compound; case; theory; remark; result
reaction Mo((CH3)3CN)2(N(CH3)2)2* → Mo(CH3C(CH2)(CH3)N)((CH3)3CN)(N(CH3)2)2* + H* on Mo(110) precovered with 14.3 Zn per nm²; 1.75 nm² cell; harmonic transition-state theory on rev-vdW-DF2; "this method missed its lab check on clean surfaces' barriers; may be too fast, as any rise to the separated fragments isn't counted"; "200 °C forward rate constant, log10(k/s⁻¹) -4.9; 300 °C forward rate constant, log10(k/s⁻¹) -1.8; 400 °C forward rate constant, log10(k/s⁻¹) 0.3; log10 γ at 300 °C, γ = reaction probability per gas-surface collision -14.5"
CH3Cl* → CH3* + Cl* on Ru(0001); -; harmonic transition-state theory on r2SCAN+rVV10//rev-vdW-DF2; the same calculation in rev-vdW-DF2 missed its lab check on barriers; "200 °C forward rate constant, log10(k/s⁻¹) 6.9; 300 °C forward rate constant, log10(k/s⁻¹) 7.9; 400 °C forward rate constant, log10(k/s⁻¹) 8.6; log10(k_rev/s⁻¹) at 300 °C, per site at unit coverages -10.9; log10 γ at 300 °C, γ = reaction probability per gas-surface collision -0.7"
reaction Rh(cod)(Cp)* → Rh(cyclo[CCHCHCHCH])(cod)* + H* on Rh(111) precovered with 5.1 O per nm²; 1.57 nm² cell, cod: 1,5-cyclooctadiene; harmonic transition-state theory on RPBE//rev-vdW-DF2; "the barrier may be too high, as the path starts above the reactants' lowest state; may be too fast, as any rise to the separated fragments isn't counted; the reactant is unbound in this method, so this means little"; "200 °C forward rate constant, log10(k/s⁻¹) 6.4; 300 °C forward rate constant, log10(k/s⁻¹) 7.6; 400 °C forward rate constant, log10(k/s⁻¹) 8.4"
elementary step SiCl2F* → SiCl2* + F* on Si-terminated MoSi2(10-11) (hexagonal phase); -; harmonic transition-state theory on r2SCAN+rVV10//rev-vdW-DF2; the same calculation in rev-vdW-DF2 missed its lab check on barriers; "200 °C forward rate constant, log10(k/s⁻¹) 12.1; 300 °C forward rate constant, log10(k/s⁻¹) 12.1; 400 °C forward rate constant, log10(k/s⁻¹) 12.2; log10(k_rev/s⁻¹) at 300 °C, per site at unit coverages 9.7"
the reaction CH3CHCH* → CH3CCH* + H* on Al-terminated γ-TiAl(110); -; harmonic transition-state theory on optB88-vdW//rev-vdW-DF2; "the same calculation in rev-vdW-DF2 missed its lab check on barriers; the saddle is mainly another motion than the bond's breaking"; "200 °C forward rate constant, log10(k/s⁻¹) 7.4; 300 °C forward rate constant, log10(k/s⁻¹) 8.3; 400 °C forward rate constant, log10(k/s⁻¹) 9.0; log10(k_rev/s⁻¹) at 300 °C, per site at unit coverages 2.0"
reaction Rh(cyclo[CCHCHCHCH])(C2H4)2* → Rh(C2H4)2* + cyclo[CCHCHCHCH]* on Si-terminated MnP-type RhSi(011) (axes b < a < c); -; harmonic transition-state theory on rev-vdW-DF2; "this method missed its lab check on barriers; the saddle has no imaginary mode on a rigid slab; the barrier may be too low, as DFT didn't follow the whole path"; "200 °C forward rate constant, log10(k/s⁻¹) 2.0; 300 °C forward rate constant, log10(k/s⁻¹) 3.8; 400 °C forward rate constant, log10(k/s⁻¹) 5.1; log10(k_rev/s⁻¹) at 300 °C, per site at unit coverages 0.6"
the reaction Ir(acac)3* → Ir(CH3C(O)CC(CH3)O)(acac)2* + H* on Ir(111) precovered with 1.9 acac per nm²; 1.61 nm² cell, acac: acetylacetonate; harmonic transition-state theory on optB88-vdW//rev-vdW-DF2; "the same calculation in rev-vdW-DF2 missed its lab check on clean surfaces' barriers; the barrier may be too high, as the path starts above the reactants' lowest state; may be too fast, as any rise to the separated fragments isn't counted"; "200 °C forward rate constant, log10(k/s⁻¹) -1.0; 300 °C forward rate constant, log10(k/s⁻¹) 0.9; 400 °C forward rate constant, log10(k/s⁻¹) 2.2"
the reaction Al(CH3CH(CH2)CH3)3* → Al(CH3CH(CH2)CH3)2* + CH3CH(CH2)CH3* on Al-terminated θ-CuAl2(001); -; harmonic transition-state theory on r2SCAN+rVV10//rev-vdW-DF2; "the same calculation in rev-vdW-DF2 missed its lab check on barriers; no saddle, as the path falls straight to the products"; "200 °C forward rate constant, log10(k/s⁻¹) 10.9; 300 °C forward rate constant, log10(k/s⁻¹) 11.2; 400 °C forward rate constant, log10(k/s⁻¹) 11.3; log10(k_rev/s⁻¹) at 300 °C, per site at unit coverages 9.4; log10 γ at 300 °C, γ = reaction probability per gas-surface collision 0.0"
formation of CH3CH2CH2* and an adsorbed hydrogen atom from CH3CH2CH3* on silicon-terminated C49-type TiSi2(021) (Miller indices for a < c < b); -; harmonic transition-state theory on r2SCAN+rVV10//rev-vdW-DF2; the same calculation in rev-vdW-DF2 missed its lab check on barriers; "200 °C forward rate constant, log10(k/s⁻¹) -2.5; 300 °C forward rate constant, log10(k/s⁻¹) 0.0; 400 °C forward rate constant, log10(k/s⁻¹) 1.8; log10(k_rev/s⁻¹) at 300 °C, per site at unit coverages -5.4; log10 γ at 300 °C, γ = reaction probability per gas-surface collision -12.7"